crystal	symmetry	functional	result	experimental value
layered hexagonal MgMoN2	-	r²SCAN	phonon cutoff frequency 798 cm^-1; zone-center wavenumber ν_LO of the highest longitudinal mode 798 cm^-1; average phonon frequency 456 cm^-1; Debye temperature from the mean lattice vibrational frequency 874 K; maximum phonon gap 55 cm^-1; zero-point energy 84.8 meV atom⁻¹	-
Sr2PtSnO6	P21/c	r²SCAN	phonon cutoff frequency 731 cm^-1; average phonon frequency 312 cm^-1; Debye temperature from the mean lattice vibrational frequency 599 K; maximum phonon gap 96 cm^-1; zero-point energy 58.1 meV atom⁻¹; specific heat capacity at constant volume c_V (T = 298 K) 0.344 kJ/(kg K)	-
Ga1 Li3 N2	Ia-3	r²SCAN	phonon cutoff frequency 765 cm^-1; zone-center wavenumber ν_LO of the highest longitudinal mode 765 cm^-1; average phonon frequency 424 cm^-1; Debye temperature from the mean lattice vibrational frequency 813 K; maximum phonon gap 47 cm^-1; zero-point energy 78.8 meV atom⁻¹	-
Bi4 Fe1 S7	C2/m	r²SCAN	phonon cutoff frequency 318 cm^-1; zone-center wavenumber ν_LO of the highest longitudinal mode 317 cm^-1	-
Au1 Ga1 Hf1	F-43m	r²SCAN	phonon cutoff frequency 194 cm^-1; zone-center wavenumber ν_LO of the highest longitudinal mode 184 cm^-1; average phonon frequency 137 cm^-1; Debye temperature from the mean lattice vibrational frequency 263 K; maximum phonon gap 12 cm^-1; zero-point energy 25.5 meV atom⁻¹	-
CrPSeS3	C2/m	r2SCAN+rVV10	phonon cutoff frequency 600 cm^-1; zone-center wavenumber ν_LO of the highest longitudinal mode 600 cm^-1; average phonon frequency 259 cm^-1; Debye temperature from the mean lattice vibrational frequency 497 K; maximum phonon gap 102 cm^-1; zero-point energy 48.2 meV atom⁻¹	-
Hf1 Mg2 O4	Fd-3m	r²SCAN	phonon cutoff frequency 785 cm^-1; average phonon frequency 378 cm^-1; Debye temperature from the mean lattice vibrational frequency 725 K; maximum phonon gap 55 cm^-1; zero-point energy 70.2 meV atom⁻¹; specific heat capacity at constant volume c_V (T = 298 K) 0.449 kJ/(kg K)	-
NaMg2(SO3)2(OH)·H2O	P-1	r2SCAN+rVV10	phonon cutoff frequency 3672 cm^-1; zone-center wavenumber ν_LO of the highest longitudinal mode 3672 cm^-1; average phonon frequency 664 cm^-1; Debye temperature from the mean lattice vibrational frequency 1275 K; maximum phonon gap 1695 cm^-1; zero-point energy 123.6 meV atom⁻¹	-
Bi2 Mn1 Ni1 O6	C2/c	r2SCAN+U	phonon cutoff frequency 643 cm^-1; average phonon frequency 314 cm^-1; Debye temperature from the mean lattice vibrational frequency 603 K; maximum phonon gap 0 cm^-1; zero-point energy 58.4 meV atom⁻¹; specific heat capacity at constant volume c_V (T = 298 K) 0.320 kJ/(kg K)	-
H4 Na3 Pt1	Cmcm	r²SCAN	phonon cutoff frequency 2052 cm^-1; average phonon frequency 579 cm^-1; Debye temperature from the mean lattice vibrational frequency 1111 K; maximum phonon gap 730 cm^-1; zero-point energy 107.7 meV atom⁻¹; specific heat capacity at constant volume c_V (T = 298 K) 0.488 kJ/(kg K)	-
Y2CrSbO7	Imma	r2SCAN+U	phonon cutoff frequency 805 cm^-1; average phonon frequency 371 cm^-1; Debye temperature from the mean lattice vibrational frequency 712 K; maximum phonon gap 12 cm^-1; zero-point energy 69.0 meV atom⁻¹; specific heat capacity at constant volume c_V (T = 298 K) 0.446 kJ/(kg K)	-
rock-salt GaTe	-	r²SCAN	phonon cutoff frequency 154 cm^-1; average phonon frequency 91 cm^-1; Debye temperature from the mean lattice vibrational frequency 175 K; maximum phonon gap 0 cm^-1; zero-point energy 17.0 meV atom⁻¹; specific heat capacity at constant volume c_V (T = 298 K) 0.248 kJ/(kg K)	GaTe (monoclinic, C2/m): Debye temperature = 158 K